Computed values

compound	space group	system	theory	remark	result
bare Ir(111) surface	-	band of the bend of IrH bonded to 9 Ir (the higher in wavenumber of 2 such; one mode per cell) at the reacting site after the step H2O → OH* + H* (H2O dissociates at a bond to H), 1.0 nm² surface cell	GGA-PBEsol	such values missed their lab check in r2SCAN+rVV10; the product may have lower forms	harmonic frequency ω 521 cm⁻¹
(2×1)-reconstructed Ge(100) surface with each dimer capped by one SH and one H and all SH on the same side of the row	-	band of the bend of SH bonded to Ge (the lower in wavenumber of 2 such; one mode per cell) at the reacting site before the step S-H* + HfCl4 → S-HfCl3* + HCl, 1.3 nm² surface cell	GGA-PBEsol	-	harmonic frequency ω 664 cm⁻¹
α-cristobalite SiO2(101) with 4.9 single silanols per nm²	-	band of the Mo-C stretch of CH2 bonded to C and Mo (one mode per cell) at the reacting site after the step O-MoCl4* + AlEt3 → O-MoEtCl3* + AlEt2Cl (earlier: MoCl5 binds at O-H and loses Cl as HCl), 1.6 nm² cell	rev-vdW-DF2	such values missed their lab check in r2SCAN+rVV10; the product may have lower forms	harmonic frequency ω 509 cm⁻¹
zinc-blende ZnS(110), with one H2S for each top Zn, a third of them split into SH and H	-	band of the free S-H stretch of hydrogen-bonded SH2 bonded to Zn (one mode per cell) at the reacting site before the step S-H* + HfCl4 → S-HfCl3* + HCl, 1.2 nm² cell	r2SCAN+rVV10	-	harmonic frequency ω 2642 cm⁻¹; ω_harm (D in place of H) 1897 cm⁻¹
a-InGaZnO4 terminated by OH at an areal density of 6.9 nm⁻²	-	band of the O-H stretch of hydrogen-bonded OH bonded to Ga and In (one mode per cell) at the reacting site before the step O-H* + WF6 → O-WF5* + HF, 1.2 nm² surface cell	r2SCAN+rVV10	such values missed their lab check in r2SCAN+rVV10; one small patch, and a learned potential made the glass	harmonic frequency ω 3369 cm⁻¹; ω_harm (D in place of H) 2458 cm⁻¹
hydroxylated α-Al2O3(0001), with 15.3 bridging OH per nm²	-	band of the bend of CH bonded to two C (mixed with the C-C stretch of CH bonded to two C; the 2nd highest in wavenumber of 9 such; one mode per cell) at the reacting site after the step O-H* + SiPh(OMe)3 → O-SiPh(OMe)2* + MeOH, 1.4 nm² cell	rev-vdW-DF2	such values missed their lab check in r2SCAN+rVV10; the product may have lower forms	harmonic frequency ω 1417 cm⁻¹
Si(100)-(2×1):H with one H bonded to each Si of every dimer	-	band of the antisymmetric C-H stretch of CH3 bonded to C (4 modes per cell) at the reacting site after the step Si-H* + Hf(MeCp)2Me(OMe) → Si-Hf(MeCp)2(OMe)* + CH4, 1.2 nm² surface cell	r2SCAN+rVV10	the product may have lower forms	intensity-weighted mean harmonic frequency 3089 cm⁻¹; anharmonicity-corrected wavenumber (Morse model) 2959 cm⁻¹; ω_harm (D in place of H) 2286 cm⁻¹
β-Si3N4(0001) with 6.0 NH2/nm² and 6.0 NH/nm²	-	band of the N-H stretch of hydrogen-bonded NH2 bonded to Hf and Si (one mode per cell) at the reacting site before the step N-H* + N-HfCl3* → (N)2HfCl2* + HCl (earlier: HfCl4 binds at N-H and loses Cl as HCl), 1.5 nm² surface cell	r2SCAN+rVV10	such values missed their lab check in r2SCAN+rVV10	harmonic frequency ω 3320 cm⁻¹; ω_harm (D in place of H) 2412 cm⁻¹
bare Ru(0001)	-	band of the symmetric Mo-Cl stretch of Cl bonded to Mo and Ru (one mode per cell) at the reacting site after the step MoCl3* → MoCl2* + Cl* (earlier: MoCl5 dissociates at its bond to Cl, then the fragment gives Cl to the face), 1.0 nm² cell	rev-vdW-DF2	such values missed their lab check in r2SCAN+rVV10; other bonds also changed, which the equation doesn't show; the product may have lower forms	harmonic frequency ω 297 cm⁻¹
bare Cu(110) surface	-	band of the Mo-Cl stretch of Cl bonded to Cu and Mo (one mode per cell) at the reacting site after the step MoO2Cl2 → MoO2Cl* + Cl*, 1.1 nm² surface cell	GGA-PBEsol	such values missed their lab check in r2SCAN+rVV10; the product may have lower forms	harmonic frequency ω 337 cm⁻¹
a-HfO2 terminated by OH at an areal density of 6.7 nm⁻²	-	band of the bend of OH bonded to two Hf (the 2nd highest in wavenumber of 3 such; one mode per cell) at the reacting site before the step O-H* + SiMe3(NMe2) → O-SiMe3* + HNMe2, 1.2 nm² surface cell	r2SCAN+rVV10	such values missed their lab check in r2SCAN+rVV10; one small patch, and a learned potential made the glass	harmonic frequency ω 769 cm⁻¹; ω_harm (D in place of H) 590 cm⁻¹
cubic yttrium oxide	-	Ge_Y–H_i pair, charge 0, C1 symmetry, local vibrational mode: the highest of 3, mainly a stretch of O-H	HSE06 at r2SCAN's lattice	rough, as the stretch pulls hard on its neighbours	harmonic frequency ω 3139 cm⁻¹
bare Mo(110) surface	-	band of the Al-C stretch of CH3 bonded to Al (one mode per cell) at the reacting site after the step AlMe3 → AlMe2* + Me*, 1.1 nm² surface cell	rev-vdW-DF2	such values missed their lab check in r2SCAN+rVV10; the product may have lower forms	harmonic frequency ω 619 cm⁻¹
cubic gallium arsenide	-	O_As–H_i pair, charge +2, Cs symmetry, local vibrational mode: the highest of 5, mainly a stretch of O-H	RPBE at r2SCAN's lattice	-	harmonic vibrational frequency (64-site supercell, single k-point) 3513 cm⁻¹
wurtzite gallium nitride	#186	Li_Ga–Mn_Ga pair, charge -2, Cs symmetry, local vibrational mode: the 7th highest of 8, in a phonon gap	r²SCAN	its lab check passed, but had no case like this	harmonic frequency ω 415 cm⁻¹; vibrational frequency in the harmonic approximation with lithium-6 rather than lithium-7 in the defect centre 425 cm⁻¹; harmonic wavenumber after ¹⁴N → ¹⁵N isotope substitution at an N site 2.03 Å from the defect Li atom 413 cm⁻¹
zinc-blende GaP	F-43m	P on Ga's site, charge +1, Td symmetry, local vibrational mode: the highest of 2, mostly of atoms other than the defect's P, in a phonon gap	RPBE at r2SCAN's lattice	its lab check passed, but had no case like this; the cell may be too small	harmonic vibrational frequency (64-site supercell, single k-point) 282 cm⁻¹
wurtzite beryllium oxide	-	F_O–H_i pair, charge 0, Cs symmetry, local vibrational mode: the 2nd highest of 3, a bend or wag of H across its bonds to Be and Be	RPBE at r2SCAN's lattice	-	harmonic frequency ω 1386 cm⁻¹
zinc-blende indium phosphide	#216	N_P–V_P pair, charge -1, C1 symmetry, local vibrational mode: the highest of 3	HSE06 at r2SCAN's lattice	-	harmonic vibrational frequency (64-site supercell, single k-point) 471 cm⁻¹
wurtzite aluminum nitride	#186	N_i–N_i pair, charge +1, C1 symmetry, local vibrational mode: the 3rd highest of 3, shared by the defect's N and N	HSE06 at r2SCAN's lattice	-	harmonic frequency ω 1165 cm⁻¹
cubic boron nitride	#216	point defect B_i, charge -1, Cs but nearly C2v symmetry, local vibrational mode: the 3rd highest of 3	HSE06 at r2SCAN's lattice	-	harmonic frequency ω 1522 cm⁻¹
wurtzite ZnO	P63mc	N on O's site next to S on O's site, charge -1, C1 symmetry, local vibrational mode: the 3rd highest of 4	RPBE at r2SCAN's lattice	its lab check passed, but had no case like this	harmonic frequency ω 628 cm⁻¹
clean 2×1-reconstructed Si0.75Ge0.25(001) surface	-	gain peak (mostly the scissor of PH2 bonded to Si) in the infrared difference spectrum (after less before, reacting groups only, field normal to the surface, 20 cm-1 line width) of the step PH3(g) → PH2* + H* (at the two atoms of one dimer (bare Si and bare Si)), 2.4 nm² surface cell	r2SCAN+rVV10	the product may have lower forms	harmonic frequency ω 1074 cm⁻¹